First-principles data

| crystal | space group | functional | remark | total-energy difference E − E_P-43m [meV atom⁻¹] |
|---|---|---|---|---|
| AuSnSb | F-43m, cubic | PBEsol+D3(BJ) | doubtful: it includes the strain energy of another functional's geometry | 4.24 |